Simulation summary

crystal; symmetry; method; remark; energy of formation [eV/atom]
hexagonal W4AlGeC2; P-6m2; mBEEF; -; 0.16
tetragonal Zn2AuGaSe4; I-42m; r2SCAN; -; -0.61
tetragonal Au2CdSiTe4; I-42m; LDA; doubtful: it includes the strain energy of another functional's geometry; -0.07
Mn6FeAlO2; Fm-3m; PBEsol; -; -0.32
monoclinic Pt5Si2; C2/c; optPBE-vdW; -; -0.46
tetragonal UPTe; I4/mmm; HSE06; doubtful: it includes the strain energy of another functional's geometry; -1.06
hexagonal InSnCrH6; P-6m2; HSE06; doubtful: it includes the strain energy of another functional's geometry; 0.37
K3Ba6Bi2SbO3; C2/m; MACE-MPA-0 (machine-learned potential); -; -1.47